Calculated properties

At the DFT-HSE06 level, Sc on Hf's site next to Sc on Hf's site in HfZrO4 (space group Pc) (polar orthorhombic phase, Hf and Zr in alternate (001) planes, charge -1, spin 1/2, about C1 symmetry, nucleus: Sc with 7 O at 2.06 to 2.30 Å, part of the defect, 2.25 Å from the atom with the most spin) (remark: this charge is never the stable one) shows a net spin on the atom (in its Voronoi cell) of -0.010 electrons, a net s spin on the atom (in its PAW sphere) of -0.001 electrons, a net p spin on the atom (in its PAW sphere) of -0.002 electrons and a net d spin on the atom (in its PAW sphere) of -0.010 electrons.
According to PBEsol ΔSCF on r²SCAN+rVV10 geometries, a Ta atom (in C12H29N3Ta; bonded to 3 N, and to 2 O of the surface) of the adsorbed product of the step O-H* + Ta(NtBu)(NEt2)3 → O-Ta(NtBu)(NEt2)2* + HNEt2 on ZrO2(-111) (monoclinic, hydroxylated, bridging OH at 4.5 nm⁻²) (θ = 0.75 nm⁻²) (remark: its lab check passed, but had no case like this; its calibration, in a metal, may not carry over; the product may have lower forms; less sure for a transition metal in a compound) has a core-level Ta 4f7/2 binding energy (from the vacuum level of the adsorbate-free surface, calibrated to one measured line) of 28.87 eV.
At the HSE06 on r²SCAN geometries level, an O atom (bonded to 2 In and 2 Ga; 3.30 Å from the defect) at interstitial H (charge +1; as a hydroxyl; nearest metals Ga at 2.5 Å, In at 2.6 Å, In at 2.9 Å, In at 3.0 Å and In at 3.1 Å) in amorphous oxide of In and Ga in the atomic ratio 3:1 (remark: such values missed their lab check; a learned potential made the glass) shows a quadrupole coupling C_Q of ¹⁷O of -3.70 MHz.
According to PBEsol on r²SCAN geometries, an N vacancy (4.4 Å into the electrode from the electrode's outer plane; nearest its centre are Ti at 2.2 Å, Ti at 2.2 Å and Ti at 2.3 Å) in a stack of monoclinic HfO2(010) slab contacted on both sides by TiN(001), with a surplus of 7.5 O atoms nm⁻² (remark: atoms' shifts narrowly missed their lab check; one small model of the interface) has an initial-state Ti 2p binding-energy shift caused by the defect (mean over 2 atoms 2.2 Å from the defect's centre) of -0.24 eV, an initial-state Ti 2p binding-energy shift caused by the defect (mean over 2 atoms 2.3 Å from the defect's centre) of -0.27 eV, an initial-state Ti 2p binding-energy shift caused by the defect (one atom 2.4 Å from the defect's centre) of -0.17 eV, an initial-state Ti 2p binding-energy shift caused by the defect (one atom 2.5 Å from the defect's centre) of -0.12 eV, an initial-state N 1s binding-energy shift caused by the defect (one atom 2.8 Å from the defect's centre) of -0.05 eV and an initial-state N 1s binding-energy shift caused by the defect (one atom 2.9 Å from the defect's centre, the lower in value of 2 sorts there) of -0.02 eV.